Simulation summary

- (11$\bar{2}$0)-oriented GaAlP$_2$ surface (#156), 5.8 Å film: GGA-PBE surface energy 0.78 J/m²